DFT results

Q: What does r2SCAN+rVV10 give for an unsupported 5-cation-layer ZrO2 (101) slab cleaved from the tetragonal P42/nmc phase (indexed with a = 3.6 Å, b = 3.6 Å, c = 5.2 Å, O adatoms in a peroxo configuration, 4 per 45 Å² cell on each face) (remark: not checked against measurements; the k-mesh can miss a band edge)?
A: The electron affinity χ referenced to the bulk CBM on the side with the higher vacuum level is 3.44 eV and the bulk-based EA of the surface with the lower E_vac is 3.30 eV.

Q: What does one-shot HSE06 on r2SCAN+rVV10 orbitals and geometries give for a free-standing (110) slab of monoclinic (P21/c) HfO2 with 8 cation layers (nothing adsorbed on either face) (remark: not checked against measurements; the k-mesh can miss a band edge)?
A: The electron affinity (EA) based on the bulk conduction band edge, averaged over the top and bottom surfaces is 1.17 eV.

Task: estimate the one-shot HSE06 on r2SCAN+rVV10 orbitals and geometries result for an unsupported 8-cation-layer Hf0.5Zr0.5O2 (112) slab cleaved from the tetragonal P42/nmc phase (Miller indices referred to a 3.6 × 3.6 × 5.2 Å cell, alternating Hf and Zr planes, 2 H2O adsorbed per 37 Å² cell on each surface) (remark: not checked against measurements; it may have no barrier to the lower form; sensitive to the arrangement of H; only metastable; the k-mesh can miss a band edge).
Answer: electron affinity (EA) based on the bulk conduction band edge, averaged over the top and bottom surfaces 1.80 eV

Task: estimate the r2SCAN+rVV10 result for an unsupported ultrathin film of rutile-phase TiO2 (P42/mnm) consisting of 7 cation planes parallel to (001) (nothing adsorbed on either face) (remark: not checked against measurements; the k-mesh can miss a band edge).
Answer: electron affinity (EA) based on the bulk conduction band edge, averaged over the top and bottom surfaces 3.51 eV